{"formula": "RhS5Sb3Se3", "sg": "Cm, #8", "xc": "LAK", "remark": "doubtful: it includes the strain energy of another functional's geometry", "formation enthalpy [eV/atom]": -0.2}
{"formula": "CoMn2S6", "sg": "C2/m, #12", "xc": "rVV10", "atomic volume [Å3/atom]": 18}
{"formula": "CdMgTe4Zn2", "sg": "P3m1, #156", "case": "(11-20) surface, 6.6 Å film", "xc": "HISS", "EA [eV]": 3.1}
{"formula": "In3Mg3PdRh2", "sg": "P-62m, #189", "case": "neutral Mg on the In site, 27-atom cell, from the pure elements", "xc": "LDA", "remark": "doubtful: it includes the strain energy of another functional's geometry", "defect formation energy [eV]": 0.1}
{"formula": "Zr4PdAg", "sg": "P4/mmm", "case": "(101) surface, 12.6 Å film", "xc": "r²SCAN+SOC", "work function [eV]": 3.2}
{"formula": "Ti6GaC", "sg": "R-3", "case": "(11-20) surface, 11.6 Å film", "xc": "HISS", "remark": "doubtful: it includes the strain energy of another functional's geometry", "surface energy [J/m²]": 2.3}
{"formula": "Ag2Al9Ca3", "sg": "C2/m, #12", "case": "Hg-for-Al substitution (8-fold site), 1 in 18", "xc": "PET-MAD-S 1.6 (machine-learned potential)", "substitution energy E_sub [eV]": -0.2}
{"formula": "L12 InPt3", "sg": "Pm-3m, #221", "case": "Bi-for-In substitution, 1 in 8", "xc": "PBEsol", "substitution energy E_sub [eV]": 1.0}
{"formula": "Pt4Sb4Zr3", "sg": "I-42m, #121", "xc": "r2SCAN", "calculated largest eigenvalue gap in the neighborhood of the Fermi level [eV]": 1.213, "calculated E_LUMO − E_HOMO [eV]": 1.213}
{"formula": "CGe6Si5", "sg": "Pm, #6", "case": "P-for-Ge substitution (site 2 of 6), 1 in 12", "xc": "HSE06", "substitution energy E_sub [eV]": -0.1}
{"formula": "Al3Ni2V", "sg": "P4/mmm, #123", "case": "(110) surface, 3.9 Å film", "xc": "PBEsol", "surface energy [J/m²]": 1.9}
{"formula": "Ir8S9Te3", "sg": "P1, #1", "xc": "r²SCAN-L", "remark": "doubtful: it includes the strain energy of another functional's geometry", "formation enthalpy [eV/atom]": -0.3}
{"formula": "MgAu5As", "sg": "P4/mmm", "case": "Ag substituting for Au (10-fold site), 1 in 20", "xc": "PBEsol", "density of states N(E) averaged over approximately EF ± 0.4 eV [states/eV per atom]": 0.350}
{"formula": "Na2TlPS4", "sg": "I-42m", "case": "(100) surface, 10.6 Å film", "xc": "HSE06", "EA [eV]": 2.8}
{"formula": "Ag2InY3", "sg": "P4/mmm, #123", "case": "(101) surface, 13.7 Å film", "xc": "LDA", "remark": "doubtful: it includes the strain energy of another functional's geometry", "surface energy [J/m²]": 1.4}
{"formula": "CdBr2", "case": "Zn substituting for Cd in a sheet, 1 in 12", "xc": "PBEsol+D3(BJ)", "EA [eV]": 3.3}
{"formula": "ZrCo2P2", "sg": "P-3m1", "case": "(11-20) surface, 7.3 Å film", "xc": "PBEsol", "density of states N(E) averaged over approximately EF ± 0.2 eV [states/eV per atom]": 0.912}
{"formula": "Al5Fe", "sg": "Pmma, #51", "case": "(001) surface, 13.9 Å film", "xc": "OFR2", "density of states N(E) averaged over approximately EF ± 0.2 eV [states/eV per atom]": 0.511}
{"formula": "AsMgPt5", "sg": "P4/mmm, #123", "case": "Li-for-Mg substitution, 1 in 4", "xc": "PBEsol", "density of states N(E) averaged over approximately EF ± 0.4 eV [states/eV per atom]": 0.491}
{"formula": "Y5Rh2Pt", "sg": "Fmmm", "case": "neutral Pt-on-Rh antisite, 32-atom cell, from the pure elements", "xc": "HSE06", "remark": "doubtful: it includes the strain energy of another functional's geometry", "defect formation energy [eV]": -0.7}
{"formula": "AsGaIn5P5", "sg": "Cm, #8", "case": "Zn-for-In substitution (site 1 of 5), 1 in 15", "xc": "r2SCAN", "a [angstrom]": 15.33, "b lattice parameter [angstrom]": 4.096, "lattice parameter c [angstrom]": 9.847, "average bond length at the dopant site (4 nearest neighbors) [angstrom]": 2.389, "relative change in mean atomic volume [%]": -1.532}
{"formula": "Cl6FeRbSc", "sg": "P312, #149", "xc": "HSE06", "remark": "doubtful", "calculated largest eigenvalue gap in the neighborhood of the Fermi level [eV]": 3.727}
{"formula": "Cs5H4Br", "sg": "C2/m", "case": "(010) surface, 9.1 Å film", "xc": "BEEF-vdW", "remark": "doubtful: it includes the strain energy of another functional's geometry", "surface energy [J/m²]": 0.2}
{"formula": "Ba3HfMnO9Ti", "sg": "P3m1, #156", "xc": "PBEsol", "formation enthalpy [eV/atom]": -3.0}